DFT results

SevenNet-0 (machine-learned potential) gives Zr3O in R-3c, rhombohedral (ε_biax = +3% in the (11-20) plane) an E_strained − E_unstrained of 12.34 meV atom⁻¹ and an average in-plane stress (tensile positive) of 3.565 GPa.
r2SCAN+rVV10 predicts that Zr2SnSe6 in P-31m, trigonal has a V/N of 26 Å³/atom.
rVV10 gives C8H8N2O2 in C2/c, monoclinic (at p = 1.5 GPa) an electron effective mass of 1.75 m_e.
WC gives Ba6SnO8 in Fm-3m a GH of 40.13 GPa, a Young's modulus (Voigt–Reuss–Hill average) of 103.1 GPa, a C11 of 142.7 GPa, a C12 of 48.38 GPa and a C44 of 36.03 GPa.